Calculated properties

When the initial uptake of bis(ethylcyclopentadienyl)ruthenium after the inhibitor acetic acid (100 Pa; a layer with a one-molecule gap in each cell wherever it stays) on uncovered Ru(0001) vs. AlN(0001) with fractional coverages of 0.75 for NH2 and 0.25 for NH3 on the outermost Al sites (p_precursor = 10 Pa) is calculated with transition-state theory on r2SCAN+rVV10 (no better than guessing on published processes) (remark: this method missed its lab check on sticking probabilities; first steps on ideal surfaces, not a film's selectivity; this approach missed its lab check on selectivity; uptake on AlN may be too low; uptake on Ru(0001) is rough), the log10 of the uptake rate on Ru(0001) over that on AlN (150 °C) is 28.5, the log10 of the uptake rate on Ru(0001) over that on AlN (250 °C) is 22.8 and the log10 of the uptake rate on Ru(0001) over that on AlN (350 °C) is 19.0.